Calculated properties

Mg4Pb4Te3SSe4 (P1); r2SCAN; mean atomic volume 27 Å³ per atom